{"formula": "LiAgAl2S4", "sg": "Pc", "xc": "LAK", "theoretical E_g (LAK) [eV]": 3.81}